GGA-PBEsol run on trigonal ScInGaN3 in P3m1, (11-20) facet, 4.8 Å film finished: E_surf = 2.21 J/m²
GGA-PBE run on MoGeSi in I4mm, (110) surface, 11.5 Å film (remark: doubtful: it includes the strain energy of another functional's geometry) finished: E_surf = 1.90 J/m²
GGA-PBEsol run on tetragonal PdNiSi2 in P4mm, (110) facet, 9.1 Å film finished: E_surf = 1.01 J/m²
GGA-PBE run on α-quartz-type CO2, (0001) facet, 4.6 Å film (remark: doubtful: it includes the strain energy of another functional's geometry) finished: E_surf = -1.17 J/m²
GGA-PBEsol run on VO2(R), (100) facet, 11.3 Å film finished: E_surf = 0.70 J/m²
r²SCAN run on MnP-type NiGe, (100) facet, 5.3 Å film (remark: doubtful: it includes the strain energy of another functional's geometry) finished: E_surf = 1.72 J/m²
GGA-PBEsol run on trigonal ordered In0.5Ga0.5N in P3m1, (11-20) facet, 10.1 Å film finished: E_surf = 1.37 J/m²
PET-MAD-S 1.6 (machine-learned potential) run on orthorhombic Ru2Pt in Immm, (001) facet, 16.3 Å film finished: E_surf = 3.22 J/m²
MEAM (force field) run on orthorhombic MnFeNi2 in Pmmm, (110) facet, 4.0 Å film (remark: not the ground state) finished: E_surf = 1.86 J/m²
r²SCAN run on tetragonal GaNbO4 in I-4m2, (100) facet, 3.8 Å film finished: E_surf = 0.64 J/m²
PET-OMat-S (machine-learned potential) run on orthorhombic Cd3SeS2 in Imm2, (100) facet, 4.2 Å film finished: E_surf = 0.26 J/m²
GGA-PBE run on tetragonal NbW2 in I4/mmm, (100) facet, 6.4 Å film finished: E_surf = 3.47 J/m²
PET-MAD-S 1.6 (machine-learned potential) run on tetragonal MoN in I4/mmm, (110) facet, 6.0 Å film finished: E_surf = 2.11 J/m²
r²SCAN run on tetragonal LiMgAs in P4/nmm, (100) facet, 11.8 Å film (remark: doubtful: it includes the strain energy of another functional's geometry) finished: E_surf = 0.85 J/m²
LDA run on monoclinic ordered Ga1.5Al1.5As1.5Sb0.5Bi in Cm, (010) facet, 12.8 Å film (remark: doubtful: it includes the strain energy of another functional's geometry) finished: E_surf = 0.60 J/m²
GGA-PBEsol run on MnFe2Ni3 in Pmmm, (110) surface, 4.0 Å film finished: E_surf = 2.37 J/m²
WC run on In2PAs in P3m1, (11-20) surface, 4.3 Å film (remark: doubtful: it includes the strain energy of another functional's geometry) finished: E_surf = 0.49 J/m²
GGA-PBEsol run on ZnO, (10-10) facet, 8.4 Å film finished: E_surf = 0.99 J/m²
GGA-PBEsol run on tetragonal ordered Sn0.5Ge0.5O2 in P-421m, (100) facet, 9.2 Å film finished: E_surf = 1.11 J/m²
SevenNet-0 (machine-learned potential) run on tetragonal HfZr2CN2 in I4mm, (110) facet, 6.9 Å film finished: E_surf = 1.38 J/m²
SevenNet-l3i5 (machine-learned potential) run on white tin (Sn), (100) facet, 14.8 Å film finished: E_surf = 0.29 J/m²; vs lab value: Sn (I41/amd): mean surface energy = 0.685 J/m² (solid-vapour, at the melting point)
r²SCAN run on orthorhombic AuCuSn8 in C222, (010) facet, 18.3 Å film (remark: doubtful: it includes the strain energy of another functional's geometry) finished: E_surf = 0.39 J/m²
r²SCAN run on monoclinic ordered Ta0.8Nb0.2C in C2/m, (100) facet, 18.3 Å film (remark: doubtful: it includes the strain energy of another functional's geometry) finished: E_surf = 3.41 J/m²
GGA-PBEsol run on RuIr in P-3m1, (10-10) surface, 4.7 Å film finished: E_surf = 3.00 J/m²
SevenNet-l3i5 (machine-learned potential) run on monoclinic RuCoGeSi in P21, (100) facet, 13.9 Å film finished: E_surf = 1.36 J/m²
rSCAN run on gamma-LiAlO2, (001) facet, 9.4 Å film (remark: doubtful: it includes the strain energy of another functional's geometry) finished: E_surf = 1.82 J/m²
GGA-PBEsol run on trigonal CsInI2 in P-3m1, (10-10) facet, 13.4 Å film (remark: doubtful: it includes the strain energy of another functional's geometry) finished: E_surf = 0.08 J/m²
r²SCAN run on C40 WSi2, (0001) facet, 11.1 Å film (remark: doubtful: it includes the strain energy of another functional's geometry) finished: E_surf = 2.02 J/m²
vdW-DF-C09 run on hexagonal Ti2Ga in P63/mmc, (10-10) facet, 3.9 Å film (remark: doubtful: it includes the strain energy of another functional's geometry) finished: E_surf = 2.52 J/m²
r2SCAN+D3(BJ) run on orthorhombic ordered Hf0.5Zr0.5O2 in Pmmn, (100) facet, 8.9 Å film finished: E_surf = 1.91 J/m²
LDA run on orthorhombic Au2PbP2 in Cmcm, (110) facet, 6.4 Å film (remark: doubtful: it includes the strain energy of another functional's geometry) finished: E_surf = 0.75 J/m²
SevenNet-0 (machine-learned potential) run on trigonal WAlN2 in P3m1, (11-20) facet, 7.4 Å film finished: E_surf = 1.02 J/m²